{"formula": "hexagonal Zr₄AuC₂As", "sg": "P-6m2", "xc": "vdW-DF2", "D(E) averaged from about 0.2 eV below to about 0.2 eV above EF [states/eV per atom]": 0.502}